Crystal & Symmetry & Method & Lowest optical phonon frequency at Γ (imaginary shown as negative) [cm-1] \\
\hline
AgYPd2 & P4/mmm & HSE06 & 104.6 \\
Cd5S2Se3 & R3m, rhombohedral & Stillinger-Weber (force field) & 44.49 \\
LiO2Cl & C2/c, monoclinic & MACE-MPA-0 (machine-learned potential) & 101.0 \\
MnV4W & F-43m, cubic & r2SCAN & 165.1 \\